Calculated properties

Q: What does PET-MAD-S 1.6 (machine-learned potential) give for TiVGe4 (space group F222) (+0.8% uniaxial strain along [100])?
A: The volume is 15.1 Å³ per atom.

Q: What does PBE give for Ca2NF (space group P-3m1)?
A: The volume is 16.1 Å³ per atom.